Computed values

Calculations on In₄GaAs₂Sb₃ [I-4m2, No. 119] with r2SCAN yield a formation energy of -0.26 eV atom⁻¹.
With r2SCAN, we obtain for Ca₂PdRh₃Ge₂P₂ [C2, No. 5] a formation energy of -0.93 eV atom⁻¹.
Calculations on MgZr3Ti2 [P4/mmm] with SevenNet-l3i5 (machine-learned potential) yield a formation energy of 0.00 eV atom⁻¹.
Calculations on Cd₂SnGeAs₄ [I-42m, No. 121] with PET-OMat-S (machine-learned potential) yield a formation energy of -0.07 eV atom⁻¹.
Calculations on W₃Cr [Fm-3m, No. 225] with LDA yield a formation energy of 0.06 eV atom⁻¹.
Calculations on MgIn₂As₂ [P6₃/mmc, No. 194] with HSE06 (remark: doubtful: it includes the strain energy of another functional's geometry) yield a formation energy of -0.37 eV atom⁻¹.
Calculations on Nb₅Pd₄Au [P4/mmm, No. 123] with PET-OMAD-S (machine-learned potential) yield a formation energy of -0.29 eV atom⁻¹.
Calculations on a sheet of NbVS₅ [P2₁/m, No. 11] (1 ML) with rVV10 yield a formation energy of -0.90 eV atom⁻¹.
With r2SCAN-L, we obtain for Pt₂Ni₂Cu₃Ru [I4mm, No. 107] (remark: doubtful: it includes the strain energy of another functional's geometry) a formation energy of 0.11 eV atom⁻¹.
Calculations on ZrIrAs [Imm2] with PBEsol yield a formation energy of -0.94 eV atom⁻¹.
With HSE06, we obtain for BaSr₂CaMg₄Co₄Ga₈ [I4/mmm, No. 139] (remark: doubtful: it includes the strain energy of another functional's geometry) a formation energy of -0.16 eV atom⁻¹.
With PET-OMat-S (machine-learned potential), we obtain for CaTaGe [P4/nmm, No. 129] a formation energy of -0.41 eV atom⁻¹.
With MACE-MPA-0 (machine-learned potential), we obtain for Sr₂Bi₂O₂Te₃ [C2/m, No. 12] a formation energy of -1.45 eV atom⁻¹.
Calculations on LiScPdGe [F-43m, No. 216] with WC yield a formation energy of -0.80 eV atom⁻¹.
With optB88-vdW, we obtain for TaWMo₄RuIr [Pmm2, No. 25] (remark: doubtful: it includes the strain energy of another functional's geometry) a formation energy of -0.07 eV atom⁻¹.
With r2SCAN+D3(BJ)+SOC, we obtain for Be₂SnSiAs₄ [I-4, No. 82] a formation energy of -0.25 eV atom⁻¹.